Calculated properties

r2SCAN+D3(BJ) gives the neutral Rb_i defect in Rb2LiTiCl6 in P-3m1 (30-atom supercell, elemental reference states) (remark: doubtful: it includes the strain energy of another functional's geometry) a ΔE_f of -0.54 eV.

r2SCAN predicts that Rh3Ni in Pmmm has a cell volume per atom of 13.0 Å^3/atom.

HISS predicts that the (100) facet of Cs2NiCl5 in I4mm (18.0 Å thick layer) has an electron affinity χ of 5.89 eV.

r2SCAN predicts that La4Pt4MgIn in P4/m has a DOS near E_F (about ±0.4 eV) of 0.633 states/eV per atom.

SOGGA gives MgSc3Ru2Ir2Zn4 in Cm (remark: doubtful: it includes the strain energy of another functional's geometry) a ΔE_mix vs. Amm2 Mg2RuIrZn2 and Amm2 Sc2RuIrZn2 of -28.19 meV/atom.

PBEsol gives Cs2TlMnCl6 in Fm-3m a net magnetization of 0.40 μB per atom.

HSE06 predicts that the Ga_Hg defect in Ba2Hg in I4/mmm (1 of 9 replaced) has a substitutional energy of 0.32 eV.

HSE06 predicts that the (10-10) facet of FePt5 in P-62m (12.4 Å thick layer) has a computed bandgap of 0.00 eV.

optB88-vdW gives BaSbAs in P3m1 a DOS near E_F (about ±0.4 eV) of 0.294 states/eV per atom.

LDA predicts that In2Ga6As3PSb4 in Fmm2 (remark: doubtful: it includes the strain energy of another functional's geometry) has a heat of formation of -0.17 eV/atom.

PBEsol gives NaOsO3 in Pnma a DOS near E_F (about ±0.4 eV) of 0.619 states/eV per atom.

r2SCAN predicts that Mn5Te4 in I4/m has a net magnetization of 1.74 μB per atom.

HSE03 gives the (100) surface of BaNiRuGe2 in I-4m2 (6.1 Å film) a DOS near E_F (about ±0.2 eV) of 0.325 states/eV per atom.

HSE06 gives the Fe_Rh defect in K4RhO5 in I4 (1 of 4 replaced) (remark: doubtful: two programs disagree under PBEsol) a total spin magnetic moment of the cell of 13 μ_B.

rVV10 gives the (111) surface of NpH2 in Fm-3m (14.8 Å film) (remark: not the ground state; doubtful: it includes the strain energy of another functional's geometry) a surface energy of 1.14 J/m^2.

rev-vdW-DF2 gives a 2D sheet of titanium(IV) selenide (TiSe2) in P-3c1 (number of layers: 1) an electron affinity χ of 5.54 eV.

PBEsol+D3(BJ) gives the (010) facet of Ga2AlP2Sb in Cm (6.0 Å thick layer) (remark: doubtful: it includes the strain energy of another functional's geometry) a surface energy of 1.06 J/m^2.

r2SCAN+SOC gives the neutral Va_Mg defect (next to 7 Ag and 1 Au) in Mg3AuAg2 in P-3m1 (36-atom host supercell) a DOS near E_F (about ±0.4 eV) of 0.272 states/eV per atom.

r2SCAN gives the (0001) surface of Pd3AuBi6Sb2 in R-3 (4.0 Å film) (remark: doubtful: the cells may differ in a second way, such as a distortion that only some of them made, so their differences needn't come from the stated change) a work function φ of 3.95 eV.

r2SCAN gives the (001) facet of Ti2Sn in Pnma (8.6 Å thick layer) a surface energy of 1.82 J/m^2.

HSE06 predicts that the (001) surface of RbAgS3 in C2/c (7.0 Å film) has an electron affinity χ of 2.17 eV.

r2SCAN predicts that the Pb_Pd defect in Ba6PdN in C2/m (x_Pb = 16.7%) has a DOS near E_F (about ±0.4 eV) of 0.973 states/eV per atom.

r2SCAN gives the neutral Cd_Te defect (site 3 of 3) in Pb2Cd6Se5Te3 in P1 (32-atom supercell, elemental reference states) a ΔE_f of 2.68 eV.

HSE06 predicts that Zr2Sn in P6_3/mmc (remark: doubtful) has a DOS near E_F (about ±0.2 eV) of 0.193 states/eV per atom.

MACE-MPA-0 (machine-learned potential) predicts that CaSnZnCdO4 in Pm (remark: doubtful: the cell and its end members may not have kept one structure) has a ΔE_mix vs. Pmm2 CaSnZn2O4 and Pmm2 CaSnCd2O4 of -32.58 meV/atom.

r2SCAN predicts that the (010) facet of BaLaCuS3 in P2_1/m (6.1 Å thick layer) has an average nearest-neighbor distance ⟨d_NN⟩ of 2.549 Å, an extent of the slab's atomic coordinates along the surface normal of 4.736 Å and a shortest interatomic distance d_min of 2.228 Å.

vdW-DF gives the Cu_In defect in InSiTe3 in P-31m (1 of 6 replaced) (remark: doubtful: it includes the strain energy of another functional's geometry) a substitutional energy of 1.75 eV.

r2SCAN+rVV10 predicts that Ti4Co5Ag in P4/mmm has a DOS near E_F (about ±0.2 eV) of 0.784 states/eV per atom.

r2SCAN gives the (010) facet of Ti2Se3 in P2_1/m (7.0 Å thick layer) an average nearest-neighbor distance ⟨d_NN⟩ of 2.433 Å, an extent of the slab's atomic coordinates along the surface normal of 6.265 Å and a shortest interatomic distance d_min of 2.355 Å.

PBEsol predicts that the (110) facet of IrNi4Zn5 in P4/mmm (6.2 Å thick layer) has a surface energy of 1.84 J/m^2.

r2SCAN predicts that the (100) facet of SrMg2PtSi in I4mm (6.6 Å thick layer) has a computed bandgap of 0.00 eV.

r2SCAN gives a sheet of GeP in R-3m (1 layer) an electron affinity χ of 4.41 eV.